Relaxed structures from a DFT study of interstitial H near the interface of pseudomorphic Si on Si0.75Ge0.25(001)

They can include metastable forms and reference structures, such as a clean host or a free molecule. Learned potentials proposed many of the starting structures, and made any amorphous part.

A periodic cell (Ge30HSi210, net moment 1 μB), relaxed in HSE06:
241
Lattice="12.287 0 0 0 12.287 0 0 0 32.6992" pbc="T T T"
Si 7.987 0.603 0.685
Si 11.67 1.872 0.69
Si 3.064 3.06 0.709
Si 6.74 4.327 0.687
Ge 10.438 5.525 0.713
Si 1.846 6.746 0.707
Si 5.519 8 0.705
Ge 9.204 9.219 0.712
Ge 0.635 10.403 0.689
Si 4.309 11.672 0.714
Si 2.428 4.895 2.049
Si 6.163 6.167 2.043
Ge 0.014 0.026 2.077
Si 3.694 1.226 2.069
Ge 7.378 2.466 2.071
Si 11.071 3.666 2.095
Si 9.842 7.377 2.111
Si 1.243 8.557 2.099
Si 4.902 9.829 2.078
Si 8.549 11.081 2.078
Si 1.884 0.616 3.448
Si 5.52 1.812 3.442
Si 0.609 4.316 3.44
Ge 4.288 5.548 3.419
Si 7.985 6.773 3.417
Si 3.069 9.221 3.447
Si 6.732 10.45 3.443
Si 9.25 3.057 3.458
Si 11.69 7.967 3.458
Ge 10.402 11.676 3.479
Si 6.146 0.004 4.812
Ge 1.222 2.458 4.842
Ge 4.916 3.659 4.85
Ge 8.614 4.924 4.826
Si 0.007 6.134 4.829
Si 3.645 7.388 4.814
Si 7.364 8.596 4.76
Si 11.078 9.799 4.8
Si 2.493 11.077 4.796
Si 9.811 1.257 4.868
Si 7.961 0.649 6.186
Si 11.642 1.843 6.236
Si 6.772 4.292 6.228
Si 10.483 5.515 6.216
Si 1.841 6.744 6.189
Ge 5.533 7.957 6.169
Ge 9.222 9.163 6.166
Ge 0.628 10.465 6.187
Si 4.303 11.726 6.164
Si 3.06 3.078 6.25
Si 1.223 8.577 7.537
Si 0.003 0.031 7.6
Si 3.693 1.238 7.576
Si 7.374 2.464 7.576
Si 11.063 3.685 7.595
Si 2.455 4.923 7.58
Si 6.14 6.107 7.58
Si 9.816 7.314 7.574
Ge 4.93 9.879 7.555
Ge 8.622 11.079 7.568
Si 1.854 0.638 8.937
Si 5.53 1.875 8.926
Si 9.214 3.059 8.942
Si 0.623 4.306 8.947
Si 4.305 5.495 8.934
Si 7.981 6.708 8.919
Ge 11.666 7.989 8.949
Ge 3.037 9.23 8.948
Si 6.777 10.454 8.948
Si 10.476 11.684 8.971
Ge 6.178 0.032 10.315
Si 9.825 1.224 10.304
Si 1.27 2.478 10.296
Si 4.917 3.681 10.319
Si 8.569 4.889 10.289
Si 0.031 6.132 10.322
Ge 3.698 7.336 10.347
Ge 7.388 8.582 10.313
Si 11.059 9.855 10.349
Si 2.402 11.091 10.312
Si 8.03 0.639 11.718
Ge 11.702 1.813 11.672
Si 3.078 3.087 11.685
Si 6.756 4.297 11.68
Ge 10.419 5.561 11.662
Si 1.83 6.735 11.723
Si 5.556 7.945 11.725
Si 9.226 9.247 11.707
Si 0.617 10.439 11.698
Ge 4.265 11.688 11.693
Si 7.397 2.482 13.048
Si 1.256 8.604 13.043
Si 3.649 1.258 13.064
Ge 11.062 3.693 13.094
Si 2.477 4.911 13.069
Si 6.162 6.118 13.078
Si 9.791 7.409 13.059
Ge 4.933 9.802 13.106
Si 8.612 11.075 13.07
Si 0.015 12.246 13.082
Si 1.851 0.582 14.424
Ge 5.532 1.851 14.435
Si 0.658 4.295 14.43
Si 4.314 5.528 14.434
Si 7.987 6.767 14.441
Ge 11.666 8.022 14.42
Si 10.45 11.665 14.423
Si 9.183 3.109 14.454
Si 3.053 9.19 14.463
Si 6.804 10.454 14.467
Ge 9.809 1.232 15.809
Ge 1.246 2.44 15.819
Si 4.923 3.718 15.825
Si 8.599 4.943 15.819
Ge 0.023 6.126 15.825
Si 3.707 7.362 15.802
Si 7.394 8.601 15.813
Si 11.048 9.867 15.82
Si 2.464 11.05 15.795
Si 6.143 12.267 15.822
Si 0.614 10.469 17.148
Si 7.951 0.605 17.193
Si 11.665 1.843 17.203
Si 3.11 3.082 17.192
Si 6.765 4.318 17.174
Si 10.435 5.524 17.2
Si 1.893 6.754 17.18
Si 5.543 7.995 17.16
Si 9.229 9.219 17.182
Si 4.297 11.663 17.162
Si 0.001 0 18.537
Si 3.697 1.222 18.524
Si 7.364 2.465 18.528
Si 11.049 3.68 18.541
Si 2.472 4.913 18.544
Si 6.152 6.157 18.526
Si 9.848 7.381 18.547
Si 1.266 8.622 18.47
Si 4.923 9.831 18.522
Si 8.591 11.057 18.532
Si 1.85 0.611 19.878
Si 5.529 1.842 19.884
Si 9.204 3.074 19.888
Si 0.617 4.278 19.876
Si 4.313 5.533 19.889
Si 7.994 6.77 19.887
Si 3.075 9.218 19.863
Si 6.756 10.443 19.882
Si 10.427 11.691 19.874
Si 11.799 8.028 19.963
H 0.773 8.451 20.94
Si 9.819 1.236 21.239
Si 1.23 2.445 21.234
Si 4.911 3.683 21.236
Si 8.586 4.916 21.235
Si 3.667 7.371 21.226
Si 7.354 8.601 21.238
Si 2.446 11.05 21.226
Si 6.138 12.285 21.233
Si 12.281 6.083 21.253
Si 11.014 9.874 21.252
Si 7.979 0.611 22.587
Si 11.668 1.842 22.585
Si 3.067 3.071 22.586
Si 6.749 4.297 22.588
Si 10.424 5.516 22.591
Si 1.831 6.741 22.585
Si 5.51 7.983 22.582
Si 9.188 9.216 22.594
Si 0.594 10.453 22.582
Si 4.29 11.669 22.579
Si 12.286 0.006 23.943
Si 3.68 1.226 23.932
Si 7.368 2.455 23.937
Si 11.054 3.68 23.941
Si 2.46 4.911 23.942
Si 6.135 6.142 23.934
Si 9.824 7.371 23.935
Si 1.213 8.598 23.921
Si 4.907 9.829 23.932
Si 8.592 11.062 23.946
Si 1.839 0.621 25.29
Si 5.523 1.839 25.284
Si 9.21 3.065 25.29
Si 0.613 4.3 25.288
Si 4.299 5.524 25.291
Si 7.981 6.755 25.283
Si 11.667 7.986 25.285
Si 3.059 9.214 25.275
Si 6.747 10.442 25.289
Si 10.441 11.675 25.29
Si 9.824 1.226 26.645
Si 1.226 2.461 26.642
Si 4.913 3.681 26.637
Si 8.594 4.91 26.636
Si 12.281 6.143 26.637
Si 3.679 7.373 26.628
Si 7.369 8.598 26.634
Si 11.053 9.829 26.637
Si 2.451 11.058 26.631
Si 6.134 12.285 26.638
Si 7.977 0.611 27.989
Si 11.671 1.845 27.992
Si 3.071 3.074 27.99
Si 6.752 4.294 27.989
Si 10.437 5.524 27.985
Si 1.84 6.76 27.983
Si 5.523 7.982 27.978
Si 9.21 9.215 27.987
Si 0.612 10.444 27.984
Si 4.291 11.671 27.987
Si 0.002 0 29.336
Si 3.682 1.23 29.341
Si 7.364 2.452 29.343
Si 11.055 3.687 29.346
Si 2.457 4.92 29.336
Si 6.131 6.139 29.333
Si 9.82 7.367 29.332
Si 1.23 8.603 29.335
Si 4.914 9.824 29.328
Si 8.596 11.059 29.34
Si 1.842 0.614 30.692
Si 5.521 1.842 30.7
Si 9.207 3.066 30.691
Si 0.62 4.304 30.688
Si 4.293 5.531 30.696
Si 7.972 6.757 30.678
Si 11.668 7.981 30.673
Si 3.08 9.209 30.685
Si 6.75 10.444 30.685
Si 10.445 11.679 30.682
Si 9.832 1.228 32.047
Si 1.23 2.46 32.041
Si 8.57 4.911 32.024
Si 0.019 6.154 32.032
Si 7.339 8.593 32.029
Si 11.053 9.824 32.006
Si 2.497 11.061 32.027
Si 6.141 12.282 32.046
Si 4.899 3.687 32.051
Si 3.682 7.372 32.055

A periodic cell (Ge60HSi420, charge +1), relaxed in HSE06:
481
Lattice="12.287 12.287 0 -12.287 12.287 0 0 0 32.6992" pbc="T T T"
Si -0.616 1.873 0.692
Ge -1.848 5.527 0.715
Si 1.847 6.747 0.709
Si -6.767 8.001 0.706
Si 5.519 8.001 0.707
Ge -3.082 9.221 0.714
Ge 9.204 9.221 0.715
Ge 0.635 10.405 0.691
Si -7.977 11.673 0.715
Si 4.309 11.673 0.716
Si -4.299 12.892 0.686
Si 7.987 12.892 0.687
Si -0.617 14.16 0.693
Si -9.221 15.348 0.711
Si 3.064 15.348 0.712
Si -5.546 16.615 0.689
Si 6.74 16.616 0.69
Ge -1.848 17.813 0.715
Si 1.847 19.034 0.709
Ge 0.636 22.692 0.691
Si 2.428 4.896 2.05
Si -6.124 6.168 2.045
Si 6.163 6.167 2.044
Ge 0.013 0.027 2.078
Si -1.216 3.667 2.096
Si -2.445 7.378 2.112
Si 1.243 8.558 2.1
Si -7.385 9.83 2.078
Si 4.902 9.83 2.079
Si -3.738 11.082 2.079
Si 8.548 11.082 2.079
Ge 0.013 12.314 2.078
Si -8.593 13.514 2.07
Si 3.693 13.514 2.071
Ge -4.909 14.753 2.073
Ge 7.377 14.754 2.073
Si -1.217 15.954 2.097
Si 2.427 17.183 2.051
Si -2.446 19.665 2.112
Si 1.243 20.845 2.1
Si 0.608 4.316 3.441
Ge 4.287 5.548 3.419
Si -4.302 6.774 3.418
Si -9.218 9.221 3.448
Si 3.068 9.221 3.448
Si -5.556 10.45 3.443
Si 6.731 10.45 3.443
Si -10.404 12.904 3.448
Si 1.883 12.903 3.449
Si -6.767 14.1 3.442
Si 5.519 14.1 3.443
Si 0.608 16.603 3.441
Ge 4.287 17.835 3.419
Si -4.303 19.061 3.418
Si -3.038 3.058 3.458
Si -0.598 7.967 3.458
Ge -1.886 11.677 3.48
Ge 10.401 11.677 3.479
Si -3.038 15.345 3.459
Si -0.598 20.254 3.458
Ge 1.221 2.458 4.841
Ge -3.674 4.925 4.826
Si 0.005 6.134 4.829
Si 3.643 7.388 4.813
Si -4.924 8.596 4.76
Si 7.362 8.596 4.76
Si -1.211 9.798 4.8
Si -9.796 11.077 4.795
Si 2.491 11.077 4.795
Si -6.143 12.29 4.811
Si 6.144 12.29 4.811
Ge 1.221 14.745 4.842
Ge -7.373 15.946 4.849
Ge 4.914 15.946 4.849
Ge -3.675 17.211 4.826
Si 0.005 18.421 4.829
Si 3.644 19.675 4.812
Si -1.211 22.086 4.8
Si -2.478 13.544 4.868
Si 9.81 13.544 4.867
Si -0.646 1.843 6.235
Si 3.058 3.078 6.25
Si -1.806 5.515 6.216
Si 1.839 6.744 6.188
Ge -6.756 7.955 6.167
Ge 5.53 7.956 6.168
Ge -3.067 9.162 6.165
Ge 0.626 10.464 6.186
Si -7.986 11.725 6.164
Si 4.301 11.725 6.163
Si -4.328 12.935 6.186
Si 7.96 12.935 6.185
Si -0.647 14.13 6.236
Si 3.058 15.364 6.249
Si -5.517 16.578 6.228
Si 6.77 16.578 6.227
Si -1.806 17.801 6.216
Si 1.84 19.031 6.188
Ge -3.067 21.45 6.165
Ge 0.627 22.752 6.185
Si 1.22 8.576 7.536
Si 1.22 20.863 7.534
Si 0 0.03 7.597
Si -1.226 3.684 7.593
Si 2.452 4.922 7.578
Si -2.474 7.313 7.573
Ge -7.36 9.876 7.551
Ge 4.927 9.877 7.552
Ge -3.668 11.078 7.566
Ge 8.619 11.078 7.566
Si -0.001 12.316 7.597
Si -8.597 13.524 7.574
Si 3.69 13.523 7.573
Si -4.917 14.749 7.575
Si 7.372 14.749 7.574
Si -1.227 15.971 7.594
Si 2.452 17.209 7.577
Si -6.151 18.393 7.579
Si 6.137 18.393 7.579
Si -2.475 19.599 7.572
Si 0.62 4.305 8.946
Si 4.301 5.492 8.933
Si -4.309 6.707 8.918
Ge -0.625 7.988 8.948
Ge 3.033 9.228 8.945
Si -5.514 10.45 8.944
Si 6.774 10.451 8.945
Si -10.437 12.924 8.934
Si 1.851 12.922 8.933
Si -6.76 14.16 8.925
Si 5.528 14.158 8.923
Si -3.077 15.344 8.941
Si 9.212 15.344 8.94
Si 0.621 16.591 8.945
Si 4.302 17.779 8.932
Si -4.31 18.994 8.918
Ge -0.624 20.275 8.946
Ge 3.034 21.515 8.944
Si -1.814 11.682 8.968
Si 10.473 11.683 8.968
Si 1.266 2.476 10.294
Si -3.72 4.885 10.286
Si 0.027 6.131 10.321
Ge 3.692 7.334 10.344
Ge -4.903 8.581 10.311
Ge 7.383 8.58 10.31
Si -1.232 9.852 10.347
Si -9.89 11.089 10.307
Si 2.397 11.088 10.308
Ge -6.114 12.313 10.309
Ge 6.175 12.315 10.312
Si -2.466 13.508 10.301
Si 9.823 13.51 10.301
Si 1.267 14.761 10.291
Si -7.376 15.965 10.318
Si 4.913 15.964 10.316
Si -3.725 17.173 10.288
Si 0.027 18.417 10.318
Ge 3.694 19.621 10.342
Si -1.232 22.14 10.345
Ge -0.588 1.812 11.67
Si 3.072 3.083 11.687
Ge -1.872 5.559 11.661
Si 1.826 6.733 11.721
Si -6.736 7.943 11.721
Si 5.55 7.943 11.721
Si -3.064 9.244 11.706
Si 9.223 9.246 11.703
Si 0.613 10.436 11.695
Ge -8.028 11.686 11.687
Ge 4.26 11.685 11.687
Si -4.262 12.916 11.711
Si 8.027 12.921 11.713
Ge -0.588 14.094 11.667
Si 3.075 15.367 11.682
Si -5.538 16.581 11.679
Si 6.753 16.579 11.675
Ge -1.872 17.844 11.658
Si 1.827 19.018 11.717
Si 0.613 22.724 11.693
Si 1.251 8.602 13.041
Si -4.902 14.756 13.036
Si 7.393 14.762 13.041
Si 1.253 20.889 13.036
Ge -1.229 3.692 13.093
Si 2.47 4.909 13.068
Si -2.5 7.405 13.058
Ge -7.361 9.802 13.099
Ge 4.924 9.8 13.1
Si -3.678 11.071 13.07
Si 8.609 11.072 13.068
Si 0.011 12.242 13.079
Si -8.644 13.539 13.065
Si 3.643 13.538 13.064
Ge -1.23 15.974 13.087
Si 2.474 17.192 13.06
Si -6.137 18.403 13.075
Si 6.16 18.401 13.068
Si -2.503 19.691 13.053
Si 0.012 24.531 13.078
Si 0.654 4.296 14.431
Si 4.302 5.528 14.436
Si -4.307 6.763 14.436
Ge -0.625 8.018 14.418
Si -1.837 11.657 14.424
Si 10.448 11.665 14.421
Si -10.444 12.863 14.425
Si 1.845 12.86 14.424
Ge -6.761 14.132 14.435
Ge 5.529 14.131 14.43
Si -3.113 15.374 14.434
Si 9.176 15.39 14.446
Si 0.657 16.572 14.42
Si 4.313 17.805 14.421
Si -4.309 19.05 14.433
Ge -0.625 20.303 14.409
Si 3.047 9.188 14.461
Si -5.492 10.452 14.46
Si 6.795 10.453 14.457
Si 3.047 21.474 14.458
Ge 1.244 2.439 15.817
Si -3.695 4.934 15.807
Ge 0.02 6.128 15.829
Si 3.691 7.361 15.806
Si -4.903 8.602 15.802
Si 7.378 8.601 15.801
Si -1.24 9.86 15.823
Si -9.83 11.043 15.799
Si 2.453 11.04 15.8
Si -6.146 12.262 15.822
Si 6.14 12.261 15.821
Ge -2.482 13.512 15.805
Ge 9.808 13.519 15.808
Ge 1.243 14.721 15.815
Si -7.371 16.002 15.821
Si 4.922 15.999 15.817
Si -3.71 17.203 15.785
Ge 0.022 18.407 15.81
Si 3.714 19.642 15.783
Si -1.24 22.148 15.811
Si -1.869 17.76 17.147
Si -0.624 1.848 17.204
Si -1.866 5.517 17.184
Si 1.882 6.763 17.199
Si -6.749 7.99 17.154
Si 5.533 7.991 17.156
Si -3.072 9.214 17.169
Si 9.217 9.222 17.158
Si 0.613 10.449 17.166
Si -7.996 11.661 17.162
Si 4.291 11.659 17.159
Si -4.336 12.884 17.195
Si 7.95 12.889 17.192
Si -0.622 14.119 17.199
Si -9.182 15.37 17.192
Si 3.112 15.358 17.184
Si -5.529 16.598 17.169
Si 6.76 16.601 17.166
Si 1.909 19.017 17.16
Si 0.604 22.745 17.156
Si -1.237 3.691 18.543
Si 2.468 4.914 18.543
Si -6.139 6.153 18.52
Si 6.141 6.152 18.52
Si -2.456 7.374 18.525
Si 1.233 8.608 18.524
Si -7.371 9.827 18.517
Si 4.907 9.824 18.517
Si -3.694 11.048 18.533
Si 8.578 11.046 18.534
Si -12.275 12.291 18.536
Si -0.001 12.277 18.535
Si -8.587 13.512 18.522
Si 3.698 13.504 18.523
Si -4.924 14.748 18.523
Si 7.362 14.752 18.525
Si -1.241 15.956 18.537
Si 2.481 17.188 18.538
Si -2.507 19.613 18.462
Si 1.301 20.89 18.461
Si -0.505 19.958 19.639
Si -3.091 3.1 19.882
Si 0.614 4.309 19.883
Si 4.308 5.532 19.889
Si -4.303 6.773 19.878
Si -0.611 7.987 19.874
Si -9.203 9.216 19.889
Si 3.072 9.215 19.881
Si -5.535 10.442 19.883
Si 6.739 10.445 19.883
Si -1.847 11.665 19.881
Si 10.409 11.758 19.859
Si -10.436 12.918 19.879
Si 1.851 12.888 19.874
Si -6.757 14.131 19.885
Si 5.529 14.131 19.882
Si -3.082 15.346 19.884
Si 0.631 16.54 19.866
Si 4.315 17.816 19.884
Si -4.307 19.039 19.888
H -0.93 21.208 20.529
Si 1.23 2.468 21.234
Si -3.696 4.936 21.236
Si 0.001 6.15 21.233
Si 3.684 7.374 21.233
Si -4.917 8.606 21.236
Si 7.357 8.604 21.227
Si -1.23 9.826 21.231
Si -9.82 11.074 21.223
Si 2.461 11.054 21.234
Si -6.141 12.288 21.232
Si 6.139 12.291 21.236
Si -2.461 13.507 21.234
Si 1.238 14.717 21.235
Si -7.371 15.973 21.235
Si 4.917 15.973 21.237
Si -3.695 17.192 21.23
Si 3.697 19.657 21.233
Si 9.807 13.567 21.251
Si 0.03 18.349 21.257
Si -1.335 22.429 21.467
Si -0.614 1.862 22.588
Si 3.071 3.079 22.586
Si -1.844 5.538 22.583
Si 1.842 6.763 22.586
Si -6.755 7.99 22.59
Si 5.523 7.986 22.59
Si -3.072 9.217 22.586
Si 9.147 9.22 22.648
Si 0.612 10.445 22.582
Si -7.982 11.678 22.588
Si 4.297 11.677 22.587
Si -4.301 12.897 22.588
Si 7.973 12.911 22.593
Si -0.618 14.127 22.582
Si 3.072 15.361 22.584
Si -5.533 16.585 22.59
Si 6.756 16.593 22.589
Si -1.858 17.811 22.582
Si 1.858 19.052 22.586
Si 0.664 22.778 22.644
Si -1.231 3.7 23.941
Si 2.455 4.921 23.937
Si -6.145 6.146 23.94
Si 6.141 6.143 23.937
Si -2.459 7.375 23.937
Si 1.225 8.605 23.936
Si -7.372 9.833 23.936
Si 4.911 9.834 23.937
Si -3.686 11.057 23.939
Si -0.003 12.287 23.936
Si -8.601 13.523 23.935
Si 3.683 13.52 23.938
Si -4.914 14.742 23.937
Si 7.367 14.753 23.944
Si -1.229 15.971 23.937
Si 2.456 17.202 23.939
Si -2.451 19.654 23.948
Si 1.224 20.883 23.948
Si -0.001 0.043 23.972
Si 8.575 11.089 23.977
Si -3.073 3.075 25.29
Si 0.614 4.31 25.291
Si 4.298 5.531 25.288
Si -4.3 6.758 25.289
Si -0.617 7.991 25.289
Si -9.213 9.221 25.288
Si 3.068 9.22 25.286
Si -5.529 10.444 25.289
Si 6.735 10.45 25.31
Si -1.844 11.675 25.29
Si 10.441 11.683 25.307
Si -10.433 12.924 25.307
Si 1.839 12.906 25.287
Si -6.758 14.131 25.287
Si 5.523 14.134 25.291
Si -3.073 15.357 25.288
Si 0.612 16.591 25.288
Si 4.299 17.819 25.289
Si -4.304 19.042 25.29
Si -0.617 20.277 25.301
Si -3.69 4.915 26.641
Si -0.003 6.15 26.642
Si 3.684 7.376 26.634
Si -4.914 8.601 26.637
Si 7.373 8.601 26.641
Si -1.23 9.832 26.64
Si -9.83 11.064 26.64
Si 2.455 11.064 26.637
Si -6.146 12.287 26.637
Si -2.457 13.517 26.642
Si 1.227 14.749 26.64
Si -7.373 15.974 26.636
Si 4.911 15.976 26.64
Si -3.688 17.198 26.64
Si -0.002 18.43 26.645
Si 3.684 19.662 26.637
Si -1.23 22.122 26.648
Si 1.229 2.476 26.651
Si 6.131 12.297 26.651
Si 9.826 13.527 26.653
Si -0.612 1.853 27.999
Si 3.077 3.081 27.995
Si -1.847 5.528 27.99
Si 1.844 6.764 27.988
Si -6.758 7.985 27.983
Si 5.527 7.984 27.984
Si -3.073 9.219 27.99
Si 9.212 9.219 27.995
Si 0.615 10.448 27.987
Si -7.987 11.676 27.991
Si 4.29 11.678 27.998
Si -4.305 12.902 27.989
Si 7.979 12.906 27.996
Si -0.614 14.136 27.993
Si 3.07 15.363 27.991
Si -5.534 16.585 27.99
Si 6.753 16.587 27.991
Si -1.848 17.813 27.992
Si 1.844 19.05 27.99
Si 0.617 22.736 27.992
Si 0.005 0.005 29.341
Si 2.46 4.925 29.341
Si 6.134 6.141 29.337
Si -2.464 7.371 29.335
Si 1.232 8.607 29.338
Si -7.37 9.827 29.332
Si 4.916 9.827 29.332
Si -3.688 11.063 29.341
Si 8.598 11.064 29.344
Si 0.005 12.291 29.338
Si -8.601 13.521 29.343
Si 3.681 13.524 29.347
Si -4.921 14.742 29.342
Si 7.363 14.746 29.346
Si -1.23 15.975 29.349
Si 2.458 17.207 29.339
Si 6.133 18.429 29.337
Si -2.464 19.657 29.337
Si 1.232 20.893 29.341
Si -1.231 3.693 29.351
Si 0.622 4.307 30.692
Si 4.296 5.534 30.7
Si -4.313 6.76 30.682
Si -0.616 7.983 30.676
Si -9.204 9.211 30.689
Si 3.082 9.211 30.689
Si -5.534 10.447 30.687
Si 6.751 10.447 30.689
Si -1.84 11.682 30.684
Si 10.447 11.683 30.686
Si -10.441 12.904 30.695
Si 1.842 12.905 30.696
Si -6.762 14.132 30.701
Si 5.522 14.133 30.704
Si -3.08 15.355 30.692
Si 9.207 15.357 30.694
Si 0.62 16.593 30.692
Si 4.295 17.82 30.698
Si -4.313 19.046 30.683
Si -0.617 20.27 30.678
Si 1.231 2.462 32.044
Si -3.716 4.914 32.027
Si 0.02 6.157 32.035
Si -4.946 8.595 32.03
Si 7.34 8.595 32.031
Si -1.232 9.827 32.008
Si -9.789 11.063 32.029
Si 2.497 11.064 32.029
Si -6.144 12.284 32.047
Si 6.141 12.285 32.048
Si -2.455 13.517 32.048
Si 9.832 13.518 32.049
Si 1.229 14.749 32.045
Si -3.715 17.199 32.026
Si 0.019 18.443 32.035
Si -1.233 22.114 32.01
Si 3.684 7.374 32.057
Si -7.386 15.976 32.053
Si 4.9 15.977 32.055
Si 3.683 19.66 32.057
